First-principles data

| Compound | System | Theory | Remark | Segregation energy E_seg, referenced to the lowest-energy site in bulk Cu (negative means segregation is favorable) [eV] |
|---|---|---|---|---|
| N interstitial at the asymmetric Σ75 (3 -4 0)/(2 -11 10) grain boundary in fcc Cu (misorientation 52.2°) | site ranked 82 of 90 from the most stable by a learned potential, 1.04 solute atoms per nm² | DFT-PBEsol | not checked against measurements | -0.08 |